First-principles data

| Crystal | Symmetry | System | Functional | Remark | Result |
|---|---|---|---|---|---|
| Co2Ir2Ru3 | No. 166 | - | r²SCAN+rVV10 | doubtful: it includes the strain energy of another functional's geometry | formation energy 0.13 eV/atom |
| Al12Cr | No. 204 | - | DFT (r2SCAN) | - | density of states within about 0.4 eV of the Fermi level 0.370 states/eV per atom |
| Ga3In4As4Sb3 | R3m | at 8 GPa | DFT (r2SCAN) | - | calculated smallest direct gap 0.687 eV |
| NbMnAl | P63/mmc | no spin | DFT (PBEsol) | - | volume 14.2 Å³/atom |